Simulation summary

[HSE06] La_Ni at the NiSi2(001)/Si(001) interface, 1.69×10¹⁴ cm⁻² (remark: another sort of site lies lower; the Fermi level reaches a band edge; a lone dopant may differ; an idealized interface; the same calculation in r2SCAN failed its lab check): ΔSBH for electrons (doped − undoped) = -0.36 eV
[r²SCAN] Pt substituting for Ni at the NiSi(100)/Si(111) interface, 0.65×10¹⁴ cm⁻² (remark: an idealized interface; this method failed its lab check): ΔSBH for electrons (doped − undoped) = 0.00 eV
[r²SCAN] TiSi(001)/Si(111) contact with P dopant atoms on interfacial Si sites, 1.95×10¹⁴ cm⁻² (remark: an idealized interface; this method failed its lab check): ΔSBH for electrons (doped − undoped) = -0.09 eV
[r²SCAN] PdSi(001)/Si(111) contact with Sb dopant atoms on interfacial Si sites, 0.65×10¹⁴ cm⁻² (remark: an idealized interface; this method failed its lab check): ΔSBH for electrons (doped − undoped) = -0.03 eV
[r²SCAN] PdGe(001)/Ge(111) contact with C dopant atoms on interfacial Ge sites, 1.2×10¹⁴ cm⁻² (remark: another sort of site lies lower; the Fermi level reaches a band edge; an idealized interface; this method failed its lab check): ΔSBH for electrons (doped − undoped) = 0.12 eV
[r²SCAN] Bi in place of Si at the interface of C54-TiSi2(010) on Si(001), 1.35×10¹⁴ per cm² (remark: an idealized interface; this method failed its lab check): ΔSBH for electrons (doped − undoped) = -0.09 eV
[r²SCAN] B in place of Ge or Si at the interface of PtSi(110) on Si0.5Ge0.5(111), 0.63×10¹⁴ per cm² (remark: the Fermi level reaches a band edge; an idealized interface; this method failed its lab check): ΔSBH for electrons (doped − undoped) = 0.00 eV
[r²SCAN] MoSi2(110)/Si(111) contact with Sn dopant atoms on interfacial Si sites, 0.49×10¹⁴ cm⁻² (remark: a nearly equal site gives another shift; an idealized interface; this method failed its lab check): ΔSBH for electrons (doped − undoped) = -0.01 eV